Computed values

[PBEsol+DMFT] VSe2 (P-3m1): computed band gap = 0.00 eV
[r²SCAN] Co4NiAg (#38): density of states N(E) averaged over approximately E_F ± 0.4 eV = 0.681 states/eV per atom, DOS spin polarization near E_F = -61.35 %, highest spin magnetic moment among all atomic sites = 2.005 Bohr magnetons
[PBEsol] LiCo2Si (Fm-3m): enthalpy of formation = -0.46 eV atom⁻¹
[HSE06] CsAuHgTeSe (Aem2), 1 + 1 superlattice: mass density = 6.799 g/cm^3, nearest-neighbor distance averaged over all atoms = 2.774 angstrom, unit cell dimension b = 7.184 angstrom, unit cell dimension c = 14.40 angstrom, average distance from Te to its 3 nearest neighbors = 2.762 angstrom, average distance from Se to its 3 nearest neighbors = 2.646 angstrom
[SCAN+rVV10] ZrSnO4 (P-421m), 2 + 2 superlattice: computed band gap = 3.36 eV
[PET-OMat-S (machine-learned potential)] TiNiPt2Al2 (#38): K_0 = 167 GPa
[LDA] PtWSe4 (R-3m), 1 + 1 superlattice: density of states N(E) averaged over approximately E_F ± 0.4 eV = 0.340 states/eV per atom
[PBEsol] Cr2Rh (#227): atomic volume = 12.0 A^3/atom
[r2SCAN+D3(BJ)] ordered Zr0.5Ti0.5S2 (#12): average distance from S to its 3 nearest neighbors = 2.492 angstrom
[r²SCAN] MoIrCo2 (#40): net magnetization = 0.48 Bohr magnetons per atom
[mTASK] ordered GeSe0.5Te0.5, freestanding sheet, parallel bilayer, Se-on-Ge stacking (remark: doubtful): work function = 2.68 eV
[optB88-vdW] MoPdNi2Ge2 (#99): computed band gap = 0.00 eV